Q: What does r2SCAN meta-GGA give for the (10-10) CoRh surface (space group No. 164) (11.3 Å film)?
A: The theoretical VBM–CBM gap is 0.00 eV.